Simulation summary

* rhombohedral InGa₆P₅As₂ in R3m: GFN1-xTB (tight binding) lowest zone-center optical phonon frequency (negative if imaginary) 28.44 cm^-1
* tetragonal Ba₂V₂Se₂OF₂ in I4/mmm, -0.75% uniaxial strain along [100]: DFT (r2SCAN) (remark: not the ground state) lowest zone-center optical phonon frequency (negative if imaginary) 70.95 cm^-1
* La4NiAl3 in Pmm2, on the lattice of La4NiGa3: DFT (r2SCAN) lowest zone-center optical phonon frequency (negative if imaginary) -26.79 cm^-1
* cubic V₂MoCr in Fm-3m, +1.5% uniaxial strain along [110], other dimensions held: DFT-PBEsol lowest zone-center optical phonon frequency (negative if imaginary) 234.7 cm^-1